Simulation summary

When Rb2(C6HO4Cl2)2(C6H2O4Cl2)·6H2O [P-1] is calculated with r2SCAN+rVV10, the mean Bader basin volume (Rb) is 27.1 Å³, the mean Bader basin volume (H) is 1.6 Å³, the mean Bader basin volume (C) is 7.1 Å³, the mean Bader basin volume (O) is 16.7 Å³ and the mean Bader basin volume (Cl) is 26.7 Å³.
When BaLaAuS3 [Pnma] is calculated with r2SCAN+rVV10, the elastic constant (C44) is 39.3 GPa, the elastic constant (C55) is 10.0 GPa and the elastic constant (C66) is 28.4 GPa.